r²SCAN run on ScHfSn in P63/mmc finished: maximum atomic magnetic moment μ_max = 0.27 μ_B, saturation magnetic polarisation J_s = 0.12 T, magnitude of the spin polarisation of the Fermi-level density of states = 18 %, magnetic energy difference ΔE = E_other − E_FM (lowest-energy other order) = 5 meV per magnetic atom